First-principles data

Al2 Mg3 N8 P2 Zn1 [P1] / DFT-HSE06 / theoretical minimum vertical band gap 4.597 eV
Cd1 S4 Sc2 [R-3m] / SCAN0 / theoretical minimum vertical band gap 4.415 eV [observed: Cd1 S4 Sc2 (spinel, Fd-3m): band gap 2.3 eV]
RbNiO6I [P312], at 4.5 GPa / DFT-HSE06 / theoretical minimum vertical band gap 3.327 eV / median optical transition energy E_med 6.862 eV
Bi2 C1 N2 O2 [P-3m1], cell parameters taken from Y₂CN₂O₂ / r2SCAN0 / theoretical minimum vertical band gap 4.327 eV
rhombohedral Bi₂Se₃ [R-3m], uniaxial [11-20] strain of +0.5% / HSE06+D3 / theoretical minimum vertical band gap 0.905 eV / ΔE vs. the undeformed cell 0.158 meV/atom / σ (uniaxial, tension positive) 0.330 GPa [observed: unstrained Bi2Se3 (rhombohedral, R-3m): band gap 0.3 eV (single crystal)]
C₁₆H₁₁IO [P1] / GW (G0W0 from r2SCAN) / theoretical minimum vertical band gap 4.101 eV
NaCuCdS2 [P3m1] / DSH / theoretical minimum vertical band gap 1.888 eV
Ba1 Bi4 O12 Sr1 [C2/m], (001) in-plane biaxial strain of +1.6% / DSH / theoretical minimum vertical band gap 3.797 eV
Ga2 N7 Sc3 Y2 [R3m], (0001) in-plane biaxial strain of -1.2% / DFT-HSE06 / theoretical minimum vertical band gap 1.993 eV
CsTaBr6 [C2/m], on the lattice of CsTaCl6 / DFT-HSE06 / theoretical minimum vertical band gap 2.899 eV
stannite-type Cu₂HgSnSe₄ / r2SCAN0 / theoretical minimum vertical band gap 1.021 eV [observed: band gap 0.17 eV (tetragonal)]
Au2 Ca1 S4 Si1 [I222], cell parameters taken from SrAu₂SiS₄ / DFT-r2SCAN / theoretical minimum vertical band gap 1.946 eV